First-principles data

According to GGA-PBEsol, NaGe2H3O5 in P1 has an average volume per atom of 14 Å³ per atom.

At the GGA-PBEsol level, ordered Ta₄Al₀.₅Ga₀.₅Ge in P422, No. 89 (-2.4% biaxial strain in the (001) plane) shows a mean density of states in a window of roughly ±0.4 eV centred on EF of 0.559 states/eV per atom, an E(ε) − E(0) of 21.04 meV atom⁻¹ and an average in-plane stress (tensile positive) of -8.694 GPa.

At the GGA-PBEsol level, barium thioaluminate (BaAl₂S₄) in I422, No. 97 shows a lowest zone-centre optic mode frequency (negative when imaginary) of 45.62 1/cm, a mean high-frequency relative permittivity of 4.657, a polarization-averaged long-wavelength refractive index of 2.158 and a birefringence (ne − no) of 0.086.

According to r²SCAN, delafossite silver aluminum oxide in R3̄m, No. 166 (+2.4% biaxial strain in the (10-10) plane, other dimensions held) has a lowest zone-centre optic mode frequency (negative when imaginary) of 99.32 1/cm, a mean high-frequency relative permittivity of 5.366 and a polarization-averaged long-wavelength refractive index of 2.316.